Simulation summary

Within PBEsol on r2SCAN+rVV10 geometries, a free-standing (101) film of 6 cation layers cut from polar orthorhombic (Pmn21) HfO2 (indexed on a 3.4 × 5.1 × 3.8 Å cell, 1×2 cell, with 1 × (O²⁻ added on the positive face and O²⁻ taken off on the negative face) per 52 Å² cell) (remark: not checked against measurements; it may have no barrier to the lower form; only metastable) is found to have a vacuum level at the polarization's positive face minus that at its negative face of 0.50 eV.
A gain peak (mostly the Si-H stretch of SiH bonded to four Si) in the infrared difference spectrum (after less before, reacting groups only, field normal to the surface, 20 cm-1 line width) of the step SiH3CH3(g) → SiH2CH3* + H* (at an adatom and the nearest rest atom (bare Si and bare Si)) on clean Si(111)-2×2 with adatoms (1.5 nm² cell) was studied in r2SCAN+rVV10 (remark: the product may have lower forms), where its harmonic wavenumber equals 2108 cm-1.
dissociative ionization of gaseous Si(NH₃) to Si + NH₃⁺ + 2 e⁻ by electron impact was studied in CCSD(T)//ωB97X-D3(BJ) (remark: not checked against measurements), where its thermochemical threshold energy at 0 K equals 11.05 eV.
Within ωB97M-V/SMD//B3LYP-D4 with 12 explicit outer waters, the addition of H₂O to [MoO(OH)₄]⁻ with loss of H⁺ to form [MoO(OH)₅]²⁻ in aqueous media (remark: this method missed its lab check; the method's mean absolute error on like measurements is 1.6 log units) is found to have a pKa at 25 °C of 13.8 and a standard Gibbs energy of reaction at 25 °C of 78.7 kJ/mol.